Computed values

free-standing (101) slab of polar orthorhombic (Pca21) Hf0.5Zr0.5O2 with 8 cation layers, 5 H2O adsorbed for every 37 Å² of each face, alternately stacked Hf and Zr planes, polar direction parallel to c by LDA on r2SCAN+rVV10 geometries (remark: not checked against measurements; some molecules are loosely bound and turn easily; sensitive to the arrangement of H) → electron potential energy in vacuum outside the positive polar surface minus that outside the negative one -3.60 eV
free-standing (001) slab of polar orthorhombic (Pca21) HfO2 with 4 cation layers, polar axis ∥ c, double-sided H2O adsorption at 2 per 26 Å² per face by PBEsol on r2SCAN+rVV10 geometries (remark: not checked against measurements; it may have no barrier to the lower form; sensitive to the arrangement of H; only metastable) → electron potential energy in vacuum outside the positive polar surface minus that outside the negative one -0.60 eV
free-standing (111) slab of polar orthorhombic (Pca21) ZrO2 with 5 cation layers, polar axis [001], coverage of 1 H2O per 46 Å² on each face, with 1 H⁺ per 46 Å² shifted from the positive face to the negative face by r2SCAN+rVV10 (remark: not checked against measurements; sensitive to the arrangement of H) → electron potential energy in vacuum outside the positive polar surface minus that outside the negative one 0.02 eV, ionisation energy minus that of the adsorbate-free film (taken from the bulk valence band edge, mean of both sides) -0.60 eV